Computed values

At the r2SCANh level, Ta2Te8ICl in P1 (remark: doubtful: it includes the strain energy of another functional's geometry) shows an energy of mixing from TaTe4I and TaTe4Cl in the P-1 structure of 6.670 meV/atom.